DFT results

Task: estimate the r2SCAN result for Cs$_2$Pt$_7$ intermetallic in P6/m, No. 175.
Answer: calculated energy band gap 0.00 eV

Task: estimate the r2SCAN result for interstitial H (H$_{\mathrm{i}}$) in Mg$_3$Zr intermetallic in P-3m1, No. 164.
Answer: binding energy of an extra hydrogen atom to the host lattice 0.63 eV, ΔV$_{rel}$(H_i) 4.4 Å^3 and net spin moment change of the simulation cell after inserting one hydrogen atom 0.00 μB

Q: What does VASP (PBEsol) give for InP containing 5.5×10¹⁶ cadmium atoms/cm³ at a strain of +0.22%?
A: The binding energy is 41.2 meV, the RMS radius is 2.67 nm and the freeze-out temperature is 133 K.

Task: estimate the r2SCAN result for Ni$_4$GeSi in Pmn2$_1$, No. 31.
Answer: calculated energy band gap 0.00 eV

Task: estimate the r2SCAN result for K$_5$Tl(IO$_3$)$_6$ in P3, No. 143.
Answer: cell volume per atom 17.8 Å^3/atom

Q: What does r2SCAN+rVV10 give for the (110) surface of CoAsS in Pmn21 (no spin)?
A: The surface energy per unit area is 1.19 J/m^2.

Q: What does r2SCAN give for Ba2YBiO6 in R-3?
A: The ρ$_{calc}$ is 7.00 g/cm³, the E$_{hull}$ (compound itself excluded from the hull) is -92 meV atom⁻¹ and the energy of cohesion is 5.43 eV atom⁻¹.

Task: estimate the r2SCAN result for Hf$_2$Ni$_2$Sn intermetallic in P4$_2$/mnm, No. 136.
Answer: ρ$_{calc}$ 11.86 g/cm³, E$_{hull}$ (compound itself excluded from the hull) 30 meV atom⁻¹, energy of cohesion 5.64 eV atom⁻¹ and N(E$_F$) 0.43 per eV per atom

Q: What does PBE give for Ir$_2$BeB$_2$ (iridium beryllium boride) in I4/mmm, No. 139?
A: The net magnetic moment μ is 0.00 Bohr magnetons per atom.

Q: What does r2SCAN+rVV10 give for the (103) face of Cs$_5$Ca$_2$Sn$_2$Cl$_{13}$ (cesium calcium tin chloride) in I4mm, No. 107?
A: The surface energy per unit area is 0.26 J/m^2.

Q: What does r2SCAN give for the (001) surface of CeRuGe in P4/nmm?
A: The E$_{vac}$ − E$_F$ is 2.18 eV.

Task: estimate the r2SCAN hyperfine tensor result for NV⁻ (diamond host, strain (+1.25, +1.25, 0)%).
Answer: electron–nuclear dipolar coupling b for the ¹³C nucleus at C1 28.6 MHz

Q: What does r2SCAN+rVV10 give for CsZrTe2 in R-3m?
A: The largest atom-resolved magnetic moment is 0.31 μB, the volume magnetization μ$_{0M}$ is 0.04 T, the absolute DOS spin polarization at E$_F$ is 29 % and the magnetic energy difference ΔE = E$_{other}$ − E$_{FM}$ (lowest-energy other order) is 0.0 meV per magnetic atom.

Q: What does r2SCAN+rVV10 give for BaAg$_2$S$_2$ (barium silver sulfide) in P-3m1, No. 164?
A: The E$_{form}$ is -1.05 eV atom⁻¹.

Q: What does HSE06 give for BaCu2SeS in I4mm?
A: The calculated energy band gap is 1.32 eV.

Task: estimate the HSE06 result for LaTeCl in P4/nmm, No. 129.
Answer: calculated minimum direct energy gap 1.24 eV

Task: estimate the r2SCAN+rVV10 result for Th$_5$N$_6$H$_2$ in R-3m, No. 166.
Answer: ρ$_{calc}$ 9.98 g/cm³, E$_{hull}$ (compound itself excluded from the hull) 19 meV atom⁻¹ and energy of cohesion 6.71 eV atom⁻¹

Task: estimate the r2SCAN result for Ce2NiCu in Fm-3m.
Answer: calculated energy band gap 0.00 eV

Q: What does r2SCAN+rVV10 give for ThRu$_3$Si$_2$ (thorium ruthenium silicide) in P6/mmm, No. 191?
A: The E$_{form}$ is -0.77 eV atom⁻¹.

Task: estimate the r2SCAN+rVV10 result for monoclinic In2ThI6 in P21/c, monoclinic.
Answer: cell volume per atom 42.4 Å^3/atom

Task: estimate the r2SCAN result for Si: silicon with 2 O and 1 Si added, structure 8aa3a1.
Answer: energy relative to the starting structure -0.64 eV

Q: What does G₀W₀@r2SCAN give for LiBaSb in Pnma (start: r²SCAN)?
A: The lowest direct r2SCAN+G0W0 bandgap is 1.35 eV and the minimum direct gap minus fundamental gap from G0W0 on top of r2SCAN is 0.00 eV.

Task: estimate the r2SCAN+D4 result for BN in P63/mmc.
Answer: E$_{form}$ -1.39 eV atom⁻¹
Measurements on it find a formation enthalpy of -60.2 kcal/mol (hexagonal, 298 K, fluorine combustion calorimetry).

Q: What does VASP (HSE06 on PBE+U geometries) give for 8-nm-thick Al$_2$Ga$_{17}$In$_{17}$N$_{36}$ containing Ca–P pairs?
A: The E$_t$ − E$_v$ is 0.8378 eV, the electron-capture barrier energy is 0.145 eV, the log10(τ$_{SRH}$) is -8.06 s and the internal quantum efficiency (IQE) at a current density of 1000 A/cm² is 36.5 %.

Task: estimate the HSE06 result for zinc-blende GaP in F-43m.
Answer: calculated minimum direct energy gap 2.87 eV
Experimentally, GaP (F-43m) has a smallest direct gap of 2.74 eV (approximate).

Task: estimate the r2SCAN result for Ir$_2$Zn$_2$B (iridium zinc boride) in Amm2, No. 38.
Answer: net magnetic moment μ 0.00 Bohr magnetons per atom

Q: What does r2SCAN give for pyrochlore Lu$_2$Sn$_2$O$_7$?
A: The E$_{form}$ is -2.79 eV atom⁻¹.

Q: What does PBE give for PrMg2 in Fd-3m?
A: The E$_{form}$ is -0.11 eV atom⁻¹.

Task: estimate the r2SCAN+rVV10 result for Ba$_2$AsI in R-3m, No. 166.
Answer: net magnetic moment μ 0.00 Bohr magnetons per atom

Task: estimate the r2SCAN+rVV10 result for the (0001) face of ZrCu$_2$P$_2$ (zirconium copper phosphide) in P-3m1, No. 164.
Answer: E$_{vac}$ − E$_F$ 4.57 eV

Task: estimate the PBE result for LaRuPO in P4/nmm.
Answer: calculated energy band gap 0.00 eV
Experimentally, it has a band gap of 0 eV (ZrCuSiAs type, a metal, no gap).

Task: estimate the r2SCAN result for the (11-21) face of V$_6$O$_2$N in P-31m, No. 162.
Answer: surface energy per unit area 1.95 J/m^2